Calculated properties

SCAN+rVV10 gives the neutral niobium self-interstitial in rhombohedral Ba2BiNbO6 [R3] (calculated in a cell of 30 atoms) (remark: doubtful) a net spin magnetization integrated over the cell of 0.125 μB and a largest single-site spin moment (m_max) of 0.047 μB.

r2SCAN+rVV10 gives a substitutional silicon impurity at the phosphorus site in trigonal Mg3Pb3P2TeO14 [P321] (1-in-4 replacement) a net spin magnetization integrated over the cell of 1 μB and a largest single-site spin moment (m_max) of 0.127 μB.

r²SCAN gives Ca substituting for Mo in wolframite-type NiMoO4 [P2/c] (12.5% Ca) (remark: not the ground state) a net spin magnetization integrated over the cell of 12 μB and a largest single-site spin moment (m_max) of 1.621 μB.

vdW-DF-cx gives a neutral vacancy on the nitrogen sublattice in hexagonal SrCaNI [P-6m2] (calculated in a cell of 32 atoms) (remark: doubtful: a missing or small moment may come from starting with too little spin, or none) a net spin magnetization integrated over the cell of 0.000 μB and a largest single-site spin moment (m_max) of 0.000 μB.

PBEsol gives a substitutional phosphorus impurity at the selenium site (site 3 of 4) in a sheet of VPtSe4 (12.5% P-doped) (remark: doubtful: the moment doesn't fit the electron count, so bands are partly filled on this k-mesh) a net spin magnetization integrated over the cell of 0.875 μB and a largest single-site spin moment (m_max) of 0.454 μB.

r²SCAN gives a substitutional rhenium impurity at the technetium site in rhombohedral Ag2TcI6 [R-3] (1-in-4 replacement) (remark: doubtful: the cells may be in different spin or electronic states, so their differences needn't come from the stated change) a net spin magnetization integrated over the cell of 6 μB.

PBEsol gives a substitutional lead impurity at the manganese site in monoclinic Na3Mn2SbO6 [C2/m] (1-in-6 replacement) a net spin magnetization integrated over the cell of 5 μB and a largest single-site spin moment (m_max) of 4.254 μB.

HSE06 gives a substitutional silicon impurity at the arsenic site (site 1 of 2) in hexagonal Al3PAs2 [P6_3mc] (1-in-16 replacement) (remark: doubtful) a net spin magnetization integrated over the cell of 0.000 μB and a largest single-site spin moment (m_max) of 0.000 μB.

LDA predicts that a neutral vacancy on the bromine sublattice in tetragonal Zn2PBr [I-42d] (calculated in a cell of 32 atoms) (remark: doubtful) has a net spin magnetization integrated over the cell of 0.112 μB and a largest single-site spin moment (m_max) of 0.005 μB.

r²SCAN gives a substitutional indium impurity at the cobalt site in B2 cobalt monosilicide (12.5% In-doped) (remark: doubtful) a net spin magnetization integrated over the cell of 2.898 μB.

r2SCAN+D3(BJ) predicts that a substitutional lithium impurity at the sulfur site in rhombohedral gallium(II) sulfide [R-3m] (1-in-14 replacement) has a net spin magnetization integrated over the cell of 0.999 μB and a largest single-site spin moment (m_max) of 0.101 μB.

LDA gives a substitutional sulfur impurity at the bromine site in monoclinic Tl2ZrCl4Br2 [C2/m] (1-in-8 replacement) a net spin magnetization integrated over the cell of 1 μB and a largest single-site spin moment (m_max) of 0.826 μB.